Computed values

Co-Pt compound CoPt (space group I4$_{1}$/amd, tetragonal) / SevenNet-l3i5 (machine-learned potential) / lowest optical phonon frequency at Γ (imaginary shown as negative): 107.9 cm^-1
V$_{2}$WSiGe$_{5}$ (space group P1, triclinic) / vdW-DF3-opt1 (remark: doubtful: it includes the strain energy of another functional's geometry) / formation energy: -0.14 eV per atom
Co-Pd-Pt-Ni compound Co$_{4}$Pd$_{3}$Pt$_{3}$Ni$_{2}$ (space group P1, triclinic) / SevenNet-l3i5 (machine-learned potential) / Hill-averaged shear modulus G$_{H}$: 64.62 GPa / E$_{VRH}$: 175.0 GPa / Γ-point frequency of the computational cell's topmost phonon branch: 282.2 cm^-1 / Hill-averaged Poisson ratio: 0.354 / longitudinal sound speed in the polycrystalline material: 4.695 km/s / shear sound speed (polycrystalline): 2.231 km/s
La6Ir2PtNi (space group R3), neutral H interstitial, 30-atom cell / HISS / near-Fermi-level density of states (DOS, window half-width ≈ 0.4 eV): 0.578 states/eV per atom
GeI$_{2}$ (space group P6$_{3}$mc, hexagonal), 2D sheet, 4-layer stack / r²SCAN+rVV10 / avg. NN distance r$_{NN}$: 3.001 angstrom / z$_{max}$ − z$_{min}$ of the atomic positions: 24.19 angstrom / average layer spacing d$_{avg}$: 6.897 angstrom
Ga4NP2As (space group Cm), Se substituting for P (site 2 of 2), 1 in 8 / DFT-HSE06 / calculated max. energy gap near E$_{F}$: 0.226 eV / calculated HOMO-LUMO energy gap ΔE$_{HL}$: 0.000 eV
Mg-Y-Sc compound MgY$_{2}$Sc (space group P4mm, tetragonal), Mg$_{i}$ (q = 0) center, pure-element reservoirs, 32-atom supercell / DFT (LDA) (remark: doubtful: it includes the strain energy of another functional's geometry) / defect formation energy: 0.92 eV
YScSb$_{2}$ (yttrium scandium antimonide), slab model of the (001) surface, t$_{film}$ ≈ 8 Å, surface ∥ parent {110}_cubic, outermost Sb → P / PBEsol+SOC / workfunction: 3.50 eV